{"compound": "CdZrO₂Br₂", "space_group": "P4mm", "method": "PBE+D3(BJ)", "remark": "doubtful", "mh* (harmonic average over directions) [m_e]": 1.595}
{"compound": "ScSnGeSbSe₅", "space_group": "P3m1", "system": "+2% (0001) biaxial strain", "method": "DFT-r2SCAN", "mh* (harmonic average over directions) [m_e]": 1.055}